When HfSn3S4Se4 (P3m1) is calculated with rVV10, the lowest zone-center optical phonon frequency (negative if imaginary) is 46.67 cm-1.
When L10 AlMn is calculated with HSE, the average DOS within approximately ±0.4 eV of the Fermi level is 0.381 states/eV per atom, the spin polarisation near the Fermi level is -47.47 % and the highest spin moment of any atom is 3.930 μB. Measurements on AlMn (τ, P4/mmm) find an ordered moment of 1.94 μB (for Mn).
We ran LDA on CaNiOS (Cmc21, No. 36) (remark: doubtful: it includes the strain energy of another functional's geometry) and found that its formation energy per atom is -1.8 eV/atom.
We ran GGA-PBEsol on AuPdPtTi (I-4m2, No. 119) (remark: without LO-TO splitting) and found that its top zone-centre optical mode is 215 cm-1.
We ran optB88-vdW on C3Ge2Si5 (I-4m2, No. 119) (-1.6% biaxial strain in the (001) plane) and found that its calculated energy band gap is 0.0 eV.
We ran vdW-DF2 on LaRuSi3 (I4mm, No. 107) and found that its cell volume per atom is 20 Å³/atom.
We ran HSE on Ir3MgNb2 (P4/mmm, No. 123) and found that its calculated energy band gap is 0.0 eV.
We ran r²SCAN on AlNaPo2 (I4/mcm, No. 140) and found that its cell parameter a is 8.508 Å, its cell length c is 7.041 Å, its mass density is 6.099 g/cm³, its mean NN distance is 2.941 Å and its mean interatomic distance between polonium and its 2 nearest neighbouring atoms is 2.748 Å.